| crystal | case | functional | remark | coverage-induced shift of the transition-state energy from its clean-surface value, both relative to the gas phase [eV] |
|---|---|---|---|---|
| reaction (CH3)2NNH2* → N(CH3)2* + NH2* on Mo(110) precovered with 1.1 PhMe per nm² | slab cell with a surface area of 1.75 nm² | optB88-vdW//rev-vdW-DF2 | the same calculation in rev-vdW-DF2 missed its lab check on clean surfaces' barriers; the clean surface's cell may differ in width | 0.20 |
| reaction RhCp(CO)2* → Rh(CO)2* + (Cp)* on Rh(211) precovered with 7.9 NH per nm² | slab cell with a surface area of 1.78 nm² | optB88-vdW//rev-vdW-DF2 | the same calculation in rev-vdW-DF2 missed its lab check on clean surfaces' barriers; the clean surface's value is doubtful | 2.47 |
| the reaction HCOOH* → HCOO* + H* on Ir(111) precovered with 7.8 Cl per nm² | 1.03 nm² cell | optB88-vdW//rev-vdW-DF2 | the same calculation in rev-vdW-DF2 missed its lab check on clean surfaces' barriers; the search may have missed a lower arrangement of the layer; it binds differently on the clean surface | 1.11 |
| the reaction H2O* → OH* + H* on Ru(10-15) precovered with 2.4 Me-amd per nm² | 1.69 nm² cell, Me-amd: N,N'-dimethylacetamidinate | r2SCAN+rVV10//rev-vdW-DF2 | the same calculation in rev-vdW-DF2 missed its lab check on clean surfaces' barriers; the clean surface's cell may differ in width | 0.38 |